DFT results

A Tc-for-Zn substitution in ZnO (charge +1, spin 2, about Cs symmetry, nucleus: Zn with 4 O at 1.93 to 2.03 Å, 2.99 Å from the atom with the most spin, mean of 2 alike) was studied in r2SCAN on HSE06 geometries, where its eQV_zz/h (⁶⁷Zn) equals 21.5 MHz and its spin density integrated over the atom's Voronoi cell equals 0.007 electrons. Within DD-PBE0 on HSE06 geometries, Ti on Ga's site next to Zn on Ga's site in β-Ga2O3 (C2/m) (charge +1, spin 1/2, on the Ga site with 4 O at a mean 1.84 Å and the Ga site with 6 O at a mean 2.00 Å, about C1 symmetry, nucleus: Zn with 4 O at 1.90 to 1.99 Å, part of the defect, 1.99 Å from the atom with the most spin) is found to have an eQV_zz/h (⁶⁷Zn) of 21.5 MHz and a spin density integrated over the atom's Voronoi cell of 0.003 electrons.